Simulation summary

Crystal, Symmetry, Case, Theory, Remark, "Formation energy relative to that of O's most stable site (extreme Cu-rich limit, where a native defect costs no energy) [eV]", "Formation energy relative to that of O's most stable site (extreme Al-rich limit, where a native defect costs no energy) [eV]", Formation energy relative to that of O's most stable site (chemical potentials midway between their two extremes) [eV]
CuAl2 intermetallic, I4/mcm, O(i), RPBE, not checked against measurements, 0.00, 0.00, 0.00